First-principles data

[DFT (r2SCAN)] zinc-blende GaP, defect pair of a Si dopant on a Ga site and a H interstitial, charge 0, C3v symmetry, local vibrational mode: the highest of 4, mainly a stretch of Si-H (remark: the neighbours' giving way would lower it by roughly 2%): anharmonic fundamental wavenumber (along this mode alone) = 1744 cm-1, anharmonic first-overtone wavenumber = 3407 cm-1, anharmonic fundamental wavenumber (with D in place of H) = 1266 cm-1, anharmonic H/D wavenumber ratio = 1.377, anharmonic change of the wavenumber (from the harmonic one) = -4.6 %
[DFT (r2SCAN)] alpha-SnO (space group P4/nmm), N on O's site next to interstitial H, charge 0, C1 but nearly Cs symmetry, local vibrational mode: the highest of 4, mainly a stretch of N-H: anharmonic fundamental wavenumber (along this mode alone) = 3109 cm-1, anharmonic first-overtone wavenumber = 6017 cm-1, anharmonic fundamental wavenumber (with D in place of H) = 2309 cm-1, anharmonic H/D wavenumber ratio = 1.346, anharmonic change of the wavenumber (from the harmonic one) = -5.7 %